Sb6S4Se2Te3 (space group Cm), atomically thin sheet, 2 layers
functional: rVV10
effective mass of electrons: 0.12 m₀

GaAuSe2 (space group Pna21)
functional: DFT (PBEsol)
effective mass of electrons: 0.24 m₀